First-principles data

wurtzite AlN, nearest-neighbor Hf_Al–Ti_Al pair, charge -1, spin 3/2, about C1 symmetry, nucleus: Al with 4 N at 1.82 to 1.91 Å, 3.18 Å from the atom with the most spin / hybrid DFT (HSE06) (remark: the ground state is unsure; the isotropic part lacks core polarization) / isotropic hyperfine parameter a for ²⁷Al: 12.2 MHz / axial part b of the aluminum-27 hyperfine interaction (A∥ = A_iso + 2b): 0.72 MHz